{"compound": "trigonal Cd3Hg3S5Se", "space_group": "P3m1", "method": "r2SCAN", "remark": "doubtful", "formation enthalpy [eV/atom]": -0.49}
{"compound": "LiPt6Pd", "space_group": "P4/mmm", "method": "PBE", "DOS within ~0.4 eV of E_F [states/eV per atom]": 1.068}
{"compound": "hexagonal Ti2SiGe(0 1 0) surface", "space_group": "P-6m2", "system": "7.0 Å film", "method": "PBEsol", "DOS within ~0.2 eV of E_F [states/eV per atom]": 1.077}
{"compound": "H4NF", "space_group": "P63mc", "system": "neutral H vacancy (site 2 of 2), 36-atom cell", "method": "r2SCAN", "calculated maximum gap around the Fermi energy [eV]": 3.707, "calculated E_LUMO − E_HOMO [eV]": 2.652}
{"compound": "monoclinic AgAlSSe(0 1 0) surface", "space_group": "Cc", "system": "12.2 Å film", "method": "PBEsol", "electron affinity [eV]": 4.12}
{"compound": "HfSSe", "space_group": "C2/m", "system": "sheet, 3 layers", "method": "LDA", "electron affinity [eV]": 5.42}
{"compound": "rhombohedral ZrNb3C4", "space_group": "R-3m", "method": "PBEsol", "DOS within ~0.2 eV of E_F [states/eV per atom]": 0.326}
{"compound": "SnSSe", "system": "Cl incorporated on the S sublattice in a sheet, 14.3% Cl", "method": "HSE06", "remark": "doubtful", "total spin magnetic moment of the cell [μB]": 1}
{"compound": "tetragonal Pd4Se(0 0 1) surface", "space_group": "P-42_1c", "system": "11.3 Å film", "method": "LDA", "work function φ [eV]": 5.11}
{"compound": "C", "space_group": "Fd-3m", "system": "(110) surface, 10.1 Å film, hydrogen-capped", "method": "PBEsol", "calculated smallest direct gap [eV]": 2.100, "experimental value": "bulk C (diamond, Fd-3m): smallest direct gap = 7.3 eV (298 K)"}
{"compound": "rhombohedral GaAlO3(0001) surface", "space_group": "R-3", "system": "17.7 Å film", "method": "BLYP", "VBM depth below vacuum [eV]": 6.46}
{"compound": "Li7ZnSi4", "space_group": "R-3m", "system": "far pair", "method": "SevenNet-l3i5 (machine-learned potential)", "E_int of the pair (< 0 for attraction) [eV]": 0.039}